1. Al<sub>3</sub>Os<sub>2</sub> in I4/mmm, freestanding (101) thin film (t = 3.09 nm), 51-layer slab, Al-terminated on both sides, outermost Al–Al interlayer spacing 0.59 Å before relaxation, transport along [1-1-1] at 300 K: RPBE on rescaled r²SCAN geometries (remark: not checked against measurements; functionals differ widely on its moments) ballistic conductance per width 8.16 G₀/nm, ballistic conductance per cross-sectional area 0.202 ×10¹⁵ S/m², ratio to the bulk's ballistic conductance per area 0.675, ratio to the bulk's conductivity (at the same constant relaxation time) 0.470, share of the ballistic conductance in the majority spin channel 49 %
2. La- and Ta-codoped o-ZrO<sub>2</sub> (Pca2₁), La at 6.25% and Ta at 6.25% of the cation sublattice, (001) film under -2% biaxial strain, one quasirandom Zr<sub>28</sub>La<sub>2</sub>Ta<sub>2</sub>O<sub>64</sub> supercell, lowest of the unconstrained polarization-reversal paths found, 32 f.u. reversed: HSE06 on r²SCAN+rVV10 geometries calculated band gap (at the transition state) 5.2 eV
3. solid Sr(diglyme)(C2H12B2N)2 (C2H12B2N has SMILES [BH3-][N+]([BH3-])(C)C), molecular crystal, space group No. 62, 4 formula units per primitive cell, putative structure isotypic with the Ca analogue: rev-vdW-DF2 density 1.163 g/cm³, shortest lattice constant 10.208 Å, middle lattice constant 11.134 Å, longest lattice constant 18.353 Å
4. 2H-AlN, cadmium substitutional on aluminum, charge 0, spin 1/2, about C3v symmetry, nucleus: Al with 4 N at 1.89 to 1.92 Å, 7.14 Å from the atom with the most spin: HSE06 hybrid DFT quadrupole coupling eQVzz/h of ²⁷Al 2.27 MHz, field-gradient asymmetry η 0.00, net spin on the atom (in its Voronoi cell) 0.002 electrons, net p spin on the atom (in its PAW sphere) 0.001 electrons
5. monoclinic HfO<sub>2</sub> in P2<sub>1</sub>/c, titanium substitutional on hafnium paired with a fluorine substitutional on oxygen, charge 0, spin 1/2, on the O site with 3 Hf at a mean 2.08 Å, about C1 symmetry, nucleus: F with 2 Hf at 2.12 to 2.24 Å and 1 Ti at 2.21 Å, part of the defect, 2.21 Å from the atom with the most spin: HSE06 hybrid DFT net spin on the atom (in its Voronoi cell) 0.018 electrons, net p spin on the atom (in its PAW sphere) 0.003 electrons
6. single Mg adatom at a B-type step on Mg(0001): DFT (PBEsol) energy at the step's foot relative to the terrace -0.685 eV
7. second TS in the Ge-Si bond-breaking reaction of the SiGe model cluster Ge(SiH<sub>3</sub>)(OH)<sub>2</sub>-SiH<sub>3</sub> with OH⁻(aq), no further explicit waters, etchant at 1 mol/L, associative path; at this point: Ge-Si breaks: B3LYP-D4/C-PCM Ge-Si distance (bond to the leaving group) 3.669 Å, magnitude of the imaginary frequency 45 cm-1
8. alpha-SnO in P4/nmm, ruthenium in an interstitial position: DD-RSH-CAM (remark: an unsure finite-size correction; a lower state may be missing; a charge may not be stable; this method missed its lab check on levels) zero phonon line (hole capture at charge +1) 0.34 eV, classical barrier to nonradiative capture (hole capture at charge +1) 0.03 eV
9. bare NiAl(110), ordered monolayer of the phosphonic acid C6H7O3P (R-PO(OH)2 → RPO3* + H2, R = phenyl), 3.46 molecules per nm², 2 per cell: rev-vdW-DF2 (remark: not checked against measurements) work function of the uncoated surface 4.91 eV
10. 4H-SiC, oxygen in an interstitial position paired with interstitial carbon, total spin moment of 0 μB in the +2 charge state and 1 μB in the +1 charge state: r2SCAN meta-GGA (remark: such energies were too low in their lab check) vertical emission energy if radiative (electron capture at charge +2) 1.43 eV, vertical photoionization energy (electron release from charge +1) 2.23 eV, vertical emission energy if radiative (hole capture at charge +1) 0.38 eV, vertical photoionization energy (hole release from charge +2) 1.18 eV
11. hydroxylated wz-ZnO(0001) (5.6 μ-OH nm⁻²), surface O atom (bonded to H and Zn, and to In of the adsorbate; donating an H bond to O; 0.5 Å above the adsorbate-free surface's top heavy atom) beside the adsorbed product of the step O-InMe(dmp)* + H2O → O-In(OH)(dmp)* + CH4 (earlier: InMe2(dmp) binds at O-H and loses Me as CH4; dmp = 3-dimethylaminopropyl), adsorbed at a surface density of 0.92 × 10¹⁴ per cm²: r²SCAN+rVV10 (remark: the slab has an unscreened polarization field; the product may have lower forms) bond length O-H 0.98 Å, bond length O-Zn 1.97 Å, bond length O-In (to the adsorbate) 2.11 Å, hydrogen-bond length from H to its acceptor (donated to O) 1.84 Å
12. [Ge(C<sub>9</sub>H<sub>6</sub>NO)(OH)<sub>5</sub>]²⁻ dissolved in water, octahedral, singlet, ligand bound by 1 phenolic O; ligand, in any protonation state: 8-hydroxyquinolinate: B3LYP-D4/C-PCM with no outer waters O-H bond length of the most positive H 0.967 Å, zero-point energy 515.7 kJ/mol, coordination number of Ge 6
13. hydroxylated (101) face of α-cristobalite SiO<sub>2</sub> with 4.9 OH nm⁻² present as single silanols, band of the O-H stretch of weakly hydrogen-bonded OH bonded to Si (one mode per cell) at the reacting site after the step O-H* + Hf(MeCp)2Me(OMe) → O-Hf(MeCp)Me(OMe)* + MeCpH, computational cell 1.6 nm² in area: DFT (PBEsol) (remark: the product may have lower forms) mean length of the stretching bonds 0.978 Å
14. rearranged form of hydroxylated tetragonal SrTiO3(001), SrO-ended, with OH that bridge two Sr and lattice OH, after replacing 0.8 OH per nm² by F, reaction OH(surface) + 1/2 F2(g) → F(surface) + 1/2 O2(g) + 1/2 H2(g), 1.21 nm² cell: RPBE//r²SCAN+rVV10 (remark: not checked against measurements) mean reaction energy (from zero up to this coverage) -1.16 eV
15. Ga diffusion along the coincident-site Rh(111)/Al<sub>2</sub>O<sub>3</sub>(0001) heterointerface (Al-terminated α-Al<sub>2</sub>O<sub>3</sub>), surface cell ratio 3:1, misorientation 30°, ε1 = -2.2% and ε2 = -2.2% in Al<sub>2</sub>O<sub>3</sub>: DFT (PBEsol) (remark: the same calculation in r2SCAN missed its lab check; an idealized interface; the cell's two interfaces act on each other across the thin layer) segregation energy from its most stable site in bulk Rh (negative if bound) -0.30 eV
16. the reaction CHCHCCHC* → CHCCHC* + CH* on Si-terminated HfSi(210) (axes b < c < a): RPBE//rev-vdW-DF2 (remark: not checked against measurements) reaction energy (each species adsorbed separately) 0.67 eV
17. low-density amorphous InGaZnO<sub>4</sub> (5.53 g/cm³), In atom (bonded to 4 O; to 5 O without the defect; 2.79 Å from the defect) at an O vacancy holding two H (charge 0; as two H on metals; the missing O was bonded to 3 In and 1 Ga; nearest metals Ga at 1.9 Å, In at 2.3 Å, In at 2.4 Å, In at 2.8 Å and Zn at 3.3 Å): LAK on r²SCAN geometries (remark: such values missed their lab check, which had only other elements; a learned potential made the glass; includes a lasting rearrangement of the glass) quadrupole coupling C_Q of ¹¹⁵In -215 MHz
18. Ti(CH<sub>3</sub>CH(CH<sub>2</sub>)O) on the Si/Ti-terminated Ti<sub>5</sub>Si<sub>3</sub>(0001) surface: rev-vdW-DF2 (remark: this method missed its lab check) formation energy (against Ti(s), CH4(g), H2O(g) and H2(g)) -0.42 eV
19. rhombohedral (R3m) InGaZnO<sub>4</sub> in which 6.25% of the In is replaced by Lu ([Lu] = 7.7×10²⁰ cm⁻³), non-SOC calculation, crystal with distinct Ga and Zn layers, ordered array of charge-neutral dopants, undoped lattice constants from r2SCAN: TASK on r²SCAN geometries (remark: not checked against measurements) band velocity relative to the undoped band's (corrected for the array's band folding, conduction band, at the level that one electron per dopant would reach) 1.01, spectral weight kept by the unfolded band (conduction band, at the level that one electron per dopant would reach) 98 %, share of the band on Lu (conduction band, at the level that one electron per dopant would reach) 0.4 %, share of the band on the replaced atom before doping (conduction band, at the level that one electron per dopant would reach) 1.7 %
20. bare Rh(111), C atom (bonded to 3 H and Si; one of 2 alike) of intact adsorbed SiMe2Cl2, coverage 1.01 per nm²: RPBE ΔSCF on r²SCAN+rVV10 geometries (remark: its lab check passed, but had no case like this; at best metastable, as a reacted form is lower; the hole is probably overscreened in this small cell) core-level C 1s binding energy (from the Fermi level, calibrated to one measured line) 284.59 eV
21. TiSi<sub>2</sub>(001) (Strukturbericht C54, clean surface), surface Ti atom (bonded to 7 Si, and to O and C of the adsorbate; level with the adsorbate-free surface's top heavy atom; one of 2 alike) beside intact adsorbed dicobalt hexacarbonyl tert-butylacetylene, adsorbed at a surface density of 0.64 × 10¹⁴ per cm²: r²SCAN+rVV10 (remark: the thin slab distorts; the surface is metastable, as it has a lower form; partly dissociated, with a bond stretched by over 18%) shortest bond length Ti-Si 2.56 Å, longest bond length Ti-Si 2.95 Å, bond length Ti-O (to the adsorbate) 1.95 Å, bond length Ti-C (to the adsorbate) 2.18 Å
22. ferroelectric Pca2_1 Hf<sub>0.5</sub>Zr<sub>0.5</sub>O<sub>2</sub>(001) film sandwiched between Mo(110) electrodes under short-circuit conditions, 8 cation planes thick, ordered alloy, bcc Mo strained to fit the film, abrupt single-domain model, polarization counted from cubic fluorite, with Sr in place of all the outermost cations and 1 O removed for each outermost cation at its top interface, at the top electrode: PBEsol on r²SCAN+rVV10 geometries (remark: the same calculation in r2SCAN+rVV10 missed its lab check; includes any change in the interface's bonding) change in the electron barrier on polarization switching (pointing away from the electrode minus toward it) -0.35 eV
23. Si-Si oxidation in SiH<sub>2</sub>(OH)-SiH<sub>3</sub> (Si cluster model) by aqueous H<sub>2</sub>O<sub>2</sub> + NH<sub>3</sub>, 3 additional explicit water molecules, 1 M preassociated etchant, stepwise oxidation: ωB97M-V/C-PCM//B3LYP-D4 (remark: this method missed its lab check; the change with temperature is unreliable) log10 of the Eyring rate per bond in s⁻¹ (80 °C, 1 mol/L of preassociated etchant) 3.2
24. Bi<sub>3</sub>SbTe<sub>6</sub> in R-3m, sodium in an interstitial position, ordered compound, μ<sub>i</sub> set to the pure elements: r²SCAN+rVV10 with HSE06 band edges (remark: a lower state may be missing; not checked against measurements) formation energy with Fermi level in mid gap -1.18 eV, most stable charge with Fermi level in mid gap 1 e
25. amorphous 2:3:1 indium-gallium-zinc oxide, In atom (bonded to 5 O; to 6 O without the defect; 3.18 Å from the defect) at interstitial H (charge -1; as H on metal; nearest metals In at 1.8 Å, Ga at 1.9 Å, In at 2.5 Å, Zn at 2.6 Å and In at 3.2 Å): r2SCAN meta-GGA (remark: not checked against measurements; a learned potential made the glass; usually not the lowest form at this charge; without the cell's charged background, about 0.2 eV higher per unit of positive charge; with the core hole its sign may differ) initial-state In 1s binding-energy shift (relative to its element's mean in the defect-free film) 0.81 eV, initial-state In 1s binding-energy shift (relative to the same atom without the defect) 0.15 eV
26. F-43m BP with [Ge_P] = 2.7×10²¹ cm⁻³ (6.25% of P sites), neutral dopants arranged periodically, fixed undoped r2SCAN cell, without spin-orbit interaction: HSE06 on r²SCAN geometries (remark: not checked against measurements) number of free holes per dopant 1, calculated band gap of the undoped host 1.964 eV
27. CoSi<sub>2</sub> in Fm-3m, cleavage along a (111) plane doped with Pd at Co sites, fluorite-type structure, 2.05 Pd per nm² (1 per 4 primitive surface cells), charge-neutral cell, cleaved between atomic planes 1.53 Å apart, Si-terminated on both sides, Pd on the relaxed surface after cleavage: r2SCAN meta-GGA Bader charge of Pd -1.18 e, shortest Pd-Si distance 2.417 Å, height of Pd above the outermost host atom -0.54 Å
28. reaction Ru(C6H6)* → Ru(cyclo[CCHCHCHCHCH])* + H* on Al/Ru-terminated RuAl(110): rev-vdW-DF2 (remark: this method missed its lab check) activation barrier from the adsorbed reactant 0.88 eV
29. AlSc in Pm-3m, freestanding (100) thin film (t = 0.51 nm), 3 atomic layers, Al-terminated on both sides, competing magnetic state with local moments up to 0.09 μB, totaling 0.09 μB: r2SCAN meta-GGA relative energy per 3-atom cell (above its nonmagnetic state) -0.003 eV
30. 4H-SiC(11-20)/SiO<sub>2</sub> interface structure, O atom (bonded to 2 Si at 1.64 to 1.65 Å with an angle of 144°; 2.4 Å from the defect's centre; 3.9 Å into the amorphous SiO2 from the interface) at an O vacancy (charge 0; 3.9 Å into the amorphous SiO2 from the interface) in a stack: HSE06 hybrid DFT (remark: one small model of the interface) intrinsic-atomic-orbital (IAO) charge of O (ground state) -0.91 e
31. Be-doped polar orthorhombic Hf<sub>0.5</sub>Zr<sub>0.5</sub>O<sub>2</sub> (Pca2₁) with Be on 3.12% of cation sites and charge-compensating vacancies on 1.56% of O sites, biaxially strained (0%) (111) film, single Zr<sub>16</sub>Hf<sub>15</sub>BeO<sub>63</sub> SQS, coherent polarization reversal by exchange of the polar and nonpolar spacer layers: DFT (PBEsol) (remark: the same calculation in r2SCAN+rVV10 missed its lab check; real films switch at far lower fields) intrinsic coercive field from the path's steepest slope (forward) 11.2 MV/cm, intrinsic coercive field from the path's steepest slope (backward) 10.6 MV/cm
32. gas-phase dissociative electron attachment e⁻ + Hf(OMe)4(SMe2) → Hf(OMe)4⁻ + Me2S: B2GP-PLYP-D3(BJ)//ωB97X-D3(BJ) (remark: not checked against measurements) thermochemical threshold energy at 0 K 1.31 eV